Computed values

* amorphous SiO2 with a surface OH concentration of 4.1 per nm², reaction O-H* + O-GeH3* → (O)2GeH2* + H2 (later ligand exchange; following O-H* + Ge2H6 → O-GeH3* + GeH4; the grafted Ge is bonded to one O of the surface; GeH3 = germyl), 1.45 nm² cell: transition-state theory on r2SCAN+rVV10 (remark: this method missed its lab check on barriers; may be largely strain; one patch of a glass that a learned potential made) decadic logarithm of the kinetic constant for passing over the barrier, k in s⁻¹, at 100 °C -14.1, decadic logarithm of the kinetic constant for passing over the barrier, k in s⁻¹, at 200 °C -8.7, decadic logarithm of the kinetic constant for passing over the barrier, k in s⁻¹, at 300 °C -5.2, decadic logarithm of the kinetic constant for passing over the barrier, k in s⁻¹, at 400 °C -2.7